{"formula": "substitutional fluorine impurity (F_O) in an amorphous oxide of In and Zn in the atomic ratio 1:1", "case": "O site, d(In–O) = 2.08, 2.12, 2.15 Å in the defect-free cell", "xc": "HISS", "remark": "a learned potential made the glass; not checked against measurements; one site in one model; may include the glass's own relaxation", "transition level ε(1+/1−) measured down from the CBM [eV]": -0.31}
{"formula": "SiHOH adsorbed on Mo(110)", "xc": "r2SCAN+rVV10//rev-vdW-DF2", "remark": "the same calculation in rev-vdW-DF2 missed its lab check", "formation energy relative to H2O(g), SiH4(g) and H2(g) [eV]": -2.83}